First-principles data

Q: What does PBEsol ΔSCF on r2SCAN+rVV10 geometries give for a surface Hf atom (bonded to 6 O, and to N of the adsorbate; 1.8 Å below the adsorbate-free surface's top heavy atom) beside intact adsorbed MeNH2 on hydroxylated (-111) face of monoclinic-phase HfO2 bearing 2.3 terminal and 2.3 bridging OH groups per square nanometer (0.76 nm⁻² coverage) (remark: its lab check passed, but had no case like this; its calibration, in a metal, may not carry over; less sure for a transition metal in a compound)?
A: The Hf 4f7/2 binding energy (referenced to the vacuum level of the adsorbate-free surface, calibrated to one measured line) is 21.05 eV.